Calculated properties

HgLi4P2 [R-3m] | LDA | calculated largest energy gap near the Fermi level 0.470 eV | calculated energy separation between the highest filled and lowest empty states 0.470 eV
CeLi2N2 [P-3m1] | HSE06 | calculated largest energy gap near the Fermi level 2.781 eV | calculated energy separation between the highest filled and lowest empty states 2.781 eV
MgO4Sn3, 2D sheet | HISS | calculated largest energy gap near the Fermi level 3.438 eV | calculated energy separation between the highest filled and lowest empty states 3.438 eV
MgVO3 [Cmcm], C substituting for O (4-fold site), 1 in 18 | HSE06 | calculated largest energy gap near the Fermi level 2.746 eV | calculated energy separation between the highest filled and lowest empty states 2.746 eV | total magnetization of the cell 4 μB | maximum local spin moment 0.783 μB
As7B3Ga4 [Cm], Zn_{Ga} (site 3 of 4), 1 in every 12 substituted | HSE06 | calculated largest energy gap near the Fermi level 0.704 eV | calculated energy separation between the highest filled and lowest empty states 0.000 eV
WN2 (tungsten dinitride) [Fd-3m], Mo_{W}, 1 in every 8 substituted | GW (G₀W₀@PBEsol) | calculated largest energy gap near the Fermi level 1.229 eV | calculated energy separation between the highest filled and lowest empty states 1.229 eV
zinc-blende CdSe [F-43m] | GLLB-SC | calculated largest energy gap near the Fermi level 1.376 eV | calculated energy separation between the highest filled and lowest empty states 1.376 eV [expt.: band gap 1.7 eV (zincblende, 300 K)]
Bi2SSb4Te8 [P1] | r²SCAN+D3(BJ) | calculated largest energy gap near the Fermi level 0.356 eV | calculated energy separation between the highest filled and lowest empty states 0.356 eV
As4BeMgSn2 [I-4], Ag_{Mg}, 1 in every 4 substituted | PBEsol | calculated largest energy gap near the Fermi level 0.207 eV | calculated energy separation between the highest filled and lowest empty states 0.000 eV
MgCdZn6O8 [Pm], P substituting for O (site 5 of 8), 1 in 16 | r²SCAN+D3(BJ) | calculated largest energy gap near the Fermi level 0.496 eV | calculated energy separation between the highest filled and lowest empty states 0.000 eV
InGa2Al3Sb6 [Cm], Ge substituting for Ga (site 2 of 2), 1 in 6 | HSE06 | calculated largest energy gap near the Fermi level 0.642 eV | calculated energy separation between the highest filled and lowest empty states 0.000 eV
Al6AsPSb4 [P1], C_{P}, 1 in every 4 substituted | HSE06 (remark: doubtful: the k-mesh, or the interpolation on it, may be too coarse) | calculated largest energy gap near the Fermi level 1.155 eV
Mg2O5Te [C2/c], neutral Mg_{Te}, calculated in a cell of 48 atoms | TM (remark: doubtful) | calculated largest energy gap near the Fermi level 1.844 eV
MoSSe3W, neutral V_{Se} (site 2 of 3) in a sheet, calculated in a cell of 36 atoms | GFN1-xTB (tight binding) | calculated largest energy gap near the Fermi level 1.148 eV | calculated energy separation between the highest filled and lowest empty states 1.148 eV
MgZrO3 (magnesium zirconate) [R-3], Al_{Mg}, 1 in every 8 substituted | HSE06 | calculated largest energy gap near the Fermi level 4.598 eV | calculated energy separation between the highest filled and lowest empty states 1.510 eV | total magnetization of the cell 1 μB | maximum local spin moment 0.170 μB
GaAl5P3Sb3 [Pmm2], neutral Ga-on-P antisite (site 2 of 2), 24-atom cell | HSE06 (remark: doubtful: the moment doesn't fit the electron count, so bands are partly filled on this k-mesh) | calculated largest energy gap near the Fermi level 0.423 eV | calculated energy separation between the highest filled and lowest empty states 0.000 eV | total magnetization of the cell 1 μB | maximum local spin moment 0.148 μB